Calculations on a single Cu adatom on Ru(0001) with Co in a quarter of its top layer with PBEsol (remark: not checked against measurements; the added element's arrangement is assumed) yield a hopping barrier along the easiest diffusion direction of 0.199 eV. With r²SCAN, we obtain for an In atom (bonded to 5 O; 3.92 Å from the defect) at an O vacancy holding one H (charge +1; as H on metal; the missing O was bonded to 2 In and 1 Ga; nearest metals In at 2.0 Å, In at 2.1 Å, Ga at 2.8 Å, In at 3.1 Å and Ga at 3.2 Å) in amorphous ternary oxide containing indium and gallium in a mole ratio of 2 to 1 (remark: such values missed their lab check, which had only other elements; a learned potential made the glass; includes a lasting rearrangement of the glass; the sign means little, as η is near 1) a quadrupole coupling constant C_Q of ¹¹⁵In of 299 MHz and an electric field gradient asymmetry parameter of 0.94. With r²SCAN, we obtain for diffusion of Pd along the fcc Au Σ5 (310)[001] symmetric tilt GB (remark: this method missed its lab check) a Q ∥ [001] (incl. any defect formation) of 0.95 eV and a Q ∥ [1-30] (incl. any defect formation) of 0.98 eV. Calculations on an N atom (in C6H6N; bonded to H and C, and to 2 Co of the surface) of the adsorbed product of the step aniline → NHPh* + H* (aniline dissociates at a bond to H) on bare (0001)-oriented cobalt surface (surface concentration Γ = 1.19 nm⁻²) with r2SCAN+rVV10 (remark: the product may have lower forms) yield a N–H bond length of 1.02 Å, a N–C bond length of 1.39 Å, a length of the shortest bond from nitrogen to surface cobalt of 2.01 Å, a d_max(N–Co_surf) of 2.23 Å and a height h above the top non-H atom of the adsorbate-free slab of 1.7 Å. With r2SCAN+rVV10, we obtain for (cyclopentadienyl)tris(dimethylamido)hafnium adsorbed on a full inhibitor layer of CF3COOH (bound by CF3COOH → C2O2F3* + ½ H2; 6.1 per nm²), less one molecule per cell, on bare Cu(111) (1.48 nm² cell) (remark: the adsorbed precursor is ionized, so this holds only at about one per cell) a d_min(H_molecule–F_inhibitor) of 2.47 Å, a h(Hf) of the precursor above the uppermost heavy atom of the unperturbed layer of 3.8 Å and a Bader net charge of the adsorbate of 0.49 e. With PBEsol (partly with r2SCAN force constants) + T-matrix and Boltzmann transport, we obtain for Nb on Ge's site in zinc-blende GeSi (F-43m) (ordered model, charge +1, Nb relaxed off the site, no free-carrier scattering, 1e20 defects/cm³) (remark: the same calculation in r2SCAN missed its lab check on dopants that give free carriers; from a small supercell, whose images affect the defect strongly; the real, disordered material conducts heat much less well) an average rate of phonon scattering by defects at 0.5 THz of 0.045 ns⁻¹, an average rate of phonon scattering by defects at 1 THz of 0.79 ns⁻¹, an average rate of phonon scattering by defects at 1.5 THz of 5.2 ns⁻¹, an average rate of phonon scattering by defects at 2 THz of 43 ns⁻¹, an average rate of phonon scattering by defects at 3 THz of 84 ns⁻¹ and an average rate of phonon scattering by defects at 4 THz of 78 ns⁻¹. With HSE06 (relaxed in HSE06), we obtain for interstitial F in amorphous InGaZnO4 of low density (4.75 g/cm³) (at a site where it rests at charge -1 as a fluoride ion, with F bonded to In at 2.17 Å, In at 2.25 Å, Fermi level at the conduction band minimum, against ½F2) (remark: a learned potential made the glass; not checked against measurements; one site in one model) a formation energy of the defect in the -1 charge state of -3.30 eV. Calculations on the band of the symmetric Ge-H stretch of GeH3 bonded to Si (one mode per cell) at the reacting site after the step GeH4(g) → GeH3* + H* (at the two atoms of one dimer (bare Si and bare Si)) on clean Si(001)-(2×1) surface (2.4 nm² surface cell) with PBEsol (remark: the product may have lower forms) yield an average length of the bonds undergoing the stretching vibration of 1.536 Å. With HISS, we obtain for a Si dangling bond (backed by three Si, a model of the Pb1 centre) with added F near the interface of nitrided SiO2 on Si(001) (0.6 Å into the Si from interface 2) (remark: one site in one model; shallow levels aren't counted; a lower structure may be missing) a thermodynamically stable charge state across the entire band gap of Si of 0.00 e. With HSE06 (partly with r2SCAN force constants) + T-matrix and Boltzmann transport, we obtain for Mg on Al's site in zinc-blende AlP (F-43m) (charge -1, no free-carrier scattering, 1e20 defects/cm³) (remark: the same calculation in r2SCAN missed its lab check on dopants that give free carriers; the defect's scattering is probably a little low) an average rate of phonon scattering by defects at 1 THz of 0.048 ns⁻¹, an average rate of phonon scattering by defects at 1.5 THz of 0.26 ns⁻¹, an average rate of phonon scattering by defects at 2 THz of 1.0 ns⁻¹, an average rate of phonon scattering by defects at 3 THz of 20 ns⁻¹, an average rate of phonon scattering by defects at 4 THz of 75 ns⁻¹ and an average rate of phonon scattering by defects at 6 THz of 41 ns⁻¹. With ωB97M-V//ωB97X-D3(BJ), we obtain for the gas-phase dissociation TaCl5(py)⁺ → TaCl4(py)⁺ + Cl (py: pyridine) (remark: not checked against measurements) a dissociation energy (T = 0 K) of 0.71 eV. With optB86b-vdW, we obtain for AbA/CaC/AcA/CbC-stacked 4-layer MoS2 (bottom-up stacking notation, uppercase anions) (remark: not checked against measurements) a lattice constant a (taken from the isolated layer and kept fixed) of 3.161 Å, a binding energy per interface between layers of 25.25 meV/Å^2, a potential step (top vacuum minus bottom vacuum) of 0.0 mV and an OOP 2D polarization (positive when pointing up) of 0.000 pC/m. Calculations on hexagonal AlN (layered, basal planes fixed flat) with 12.5% Be cation-site occupancy and a compensating N-site vacancy fraction of 4.17% (no applied stress, one SQS realization with cell contents Al42Be6N46) with PBEsol (remark: not checked against measurements) yield an a-axis length of 3.284 Å and a c of 4.115 Å. With HISS, we obtain for substitutional Zr on the Si site in beta-Si3N4 (P63/m, no. 176) (total magnetic moment 1 μB for q = -1 and 0 μB for q = -2) (remark: such values missed their lab check) an emission linewidth at 0 K for hole capture by the -2 charge state of 0.76 eV. With PBEsol, we obtain for t-phase Hf0.5Zr0.5O2 (space group P42/nmc) with 18.8 cation% Sn (no applied stress, one SQS realization with cell contents Hf13Zr13Sn6O64) (remark: not checked against measurements; the atoms moved further after the cell was relaxed, which leaves some stress) a mean electronic dielectric constant of 5.26. Calculations on the vapor-phase conversion of SiCl4 and SiH3N(CH3)2 into SiCl3N(CH3)2 and SiH3Cl by exchange of ligands with PW6B95-D3(BJ)//ωB97X-D3(BJ) (remark: not checked against measurements) yield a heat of reaction ΔH at 298 K of -31.4 kJ/mol. Calculations on an O atom (neighbours Zn at 1.94 Å (which has 4 O), Ga at 1.99 Å (5 O), In at 2.06 Å (5 O); 2.38 Å from the defect) at an O vacancy holding one H (charge -1; as H on metal; the missing O was bonded to 3 In and 1 Zn; nearest metals In at 2.2 Å, In at 2.2 Å, Zn at 2.3 Å, In at 2.3 Å and Ga at 3.2 Å) in amorphous In-Ga-Zn oxide (In:Ga:Zn = 4:2:3) with r²SCAN (remark: not checked against measurements; a learned potential made the glass; it may ionize in a larger cell; metals trap two of the electrons, and in HSE06 such forms are almost never as stable as charge +1; without the cell's charged background, about 0.2 eV higher per unit of positive charge; with the core hole its sign may differ) yield an O 1s BE shift (initial state only) vs. mean O BE of the defect-free film of -0.44 eV and an O 1s BE shift (initial state only, same atom, defective minus pristine) of -0.79 eV. With r2SCAN with HSE06 band edges, we obtain for an interstitial W atom in rutile SnO2 (remark: a lower state may be missing; a further charge may be stable) a lower end of the stable charge-state range of 2 e. Calculations on gaseous ZnCl(dmp) (name: chloro(3-dimethylaminopropyl)zinc) with ωB97M-V//ωB97X-D3(BJ) (remark: the ion is at best metastable) yield a Zn 4s character of the excess-electron orbital in the relaxed anion of 44 %, a C 2p character of the excess-electron orbital in the relaxed anion of 11 %, a Cl 3p character of the excess-electron orbital in the relaxed anion of 5 %, a C 2s character of the excess-electron orbital in the relaxed anion of 5 %, an added-electron orbital character not attributable to occupied free-atom shells (geometry-optimized anion) of 31 % and an excess-electron orbital RMS radius (optimised anion) of 2.4 Å. With ωB97M-V//ωB97X-D3(BJ), we obtain for the gas-phase dissociation Si(NMe2)3(OH)⁺ → Si(NMe2)3⁺ + OH (remark: not checked against measurements) a dissociation energy (T = 0 K) of 3.24 eV. Calculations on the Si–vacancy pair moving on the Ta sublattice in θ-TaN (P-6m2, no. 187) (path: the lowest for long-range travel within one plane) with PBEsol (remark: not checked against measurements) yield a migration barrier of 3.62 eV, a migration volume (positive if pressure raises the barrier) of 3.6 Å3, a rate of change of the diffusion barrier with equibiaxial tensile strain in the (001) plane of -163 meV/%, a lower limit over orientations of the slope of hopping barrier versus tensile strain, uniaxial loading along [100] of -95 meV/% and an upper limit over orientations of the slope of hopping barrier versus tensile strain, uniaxial loading along [100] of 17 meV/%. With optB88-vdW//rev-vdW-DF2, we obtain for BNB(ads) → BN(ads) + B(ads) on the Mo(321) surface (remark: the same calculation in rev-vdW-DF2 missed its lab check; a lower path, on which other bonds change too, may exist) a forward activation barrier from the adsorbed reactant of 0.51 eV. Calculations on the reaction Cl* + H* → HCl (ligand's removal by adsorbed hydrogen; following HCl → Cl* + H*) on bare W(110) (1.13 nm² cell) with rev-vdW-DF2//r2SCAN+rVV10 (remark: not checked against measurements) yield a reaction energy including product desorption of 2.69 eV, a ΔE_rxn (adsorbed products, before desorption) of 2.35 eV and a desorption energy of the volatile product of 0.34 eV. With RPBE//rev-vdW-DF2, we obtain for Nb2 P1 (Pmma, no. 51) (remark: not checked against measurements) a ΔHf(298 K) from Nb(s) and P(s, black), harmonic approximation of -0.843 eV per atom. Calculations on (cyclopentadienyl)tris(dimethylamido)hafnium adsorbed on a full inhibitor layer of pivalic acid (bound by tBuCOOH + OH* → C5H9O2* + H2O; 2.8 per nm²), less one molecule per cell, on amorphous SiO2 with 4.1 OH per 100 Å² of surface (surface cell area 1.45 nm²) with rev-vdW-DF2//r2SCAN+rVV10 (remark: not checked against measurements; one patch of a glass that a learned potential made; the slab has a lower form) yield an adsorption energy for molecular (undissociated) adsorption, negative if favorable of -0.92 eV. With RPBE//rev-vdW-DF2, we obtain for the reaction Al(N(CH3)2)3* → Al(N(CH3)2)2* + N(CH3)2* on Al-terminated RuAl(100) a forward activation barrier from the adsorbed reactant of 0.64 eV and an Ea,app (from the gas-phase reactant) of -0.51 eV. With r2SCAN+rVV10, we obtain for Zn/Sn co-substituted wurtzite GaN with cation-site fractions of 16.7% Zn and 16.7% Sn (no applied stress, one SQS realization with cell contents Ga32Zn8Sn8N48) (remark: not checked against measurements) a piezoelectrically stiffened longitudinal sound velocity along the c axis of 7.45 km/s. Calculations on the Fe⁺ + I dissociation channel of isolated FeI⁺ with ωB97M-V//ωB97X-D3(BJ) (remark: not checked against measurements; includes a large, rough spin-orbit shift; a ground state's spin is unsure) yield a dissociation energy (T = 0 K) of 2.49 eV. Calculations on substitutional Pt on the Hf site in Hf1 O4 Zr1 (Pc, no. 7) (alloy with ordered site occupancies, energetically preferred defect structure taken separately for each charge) with HSE06 (remark: not checked against measurements) yield a trap level Et − Ev (0/-1) of 2.89 eV, a ∂(ε(0/-1) − E_VBM)/∂P of -2 meV/GPa and a pressure derivative of the (0/-1) level depth below the conduction-band minimum of 13 meV/GPa. Calculations on the aqueous cleavage of the Sn-O bond of Sn(OH)3-OSn(OH)3 (a cluster model of SnO2) by H2O2 (keeping its O-O bond) (3 further explicit waters, etchant at 1 mol/L, a path on which the metal first binds the new group) with LC-ωPBE-D3(BJ)/SMD//B3LYP-D4 (remark: this method missed its lab check; the metal has fewer neighbors than in many solids, so may react far more easily than its film; the metal may hold too few waters; ωB97M-V's barriers on metals are below measured ones; forms with a further bridge, which can be much lower, were left out) yield a ΔG‡ at 25 °C (maximum rise in G from the reactants or any prior minimum) of 50.8 kJ/mol and a decadic logarithm of the Eyring–Polanyi rate per bond in s⁻¹ at 25 °C with etchant at 1 mol dm⁻³ of 3.9. Calculations on interstitial Co in monoclinic HfO2 (P21/c) (net spin 1 μB at charge 0 and 0 μB at charge -1) with HISS (remark: a lower electronic state was found; such barriers missed their lab check, and real ones can be far lower) yield a height of the crossing point above the initial-state minimum in the configuration coordinate diagram, electron capture at q = 0 of 0.06 eV and a Marcus barrier for conduction-band electron capture by the 0 charge state of 0.06 eV. With scalar-relativistic r2SCAN, we obtain for the isolated neutral H–Lu diatomic system (classical trajectories on the repulsive branch of the lowest potential curve found, at the stated c.m. energy) (remark: not checked against measurements) a σMT(E = 100 eV) of 1.16 Å², a σMT(E = 300 eV) of 0.563 Å², a σMT(E = 1000 eV) of 0.220 Å² and a σMT(E = 3000 eV) of 0.0815 Å².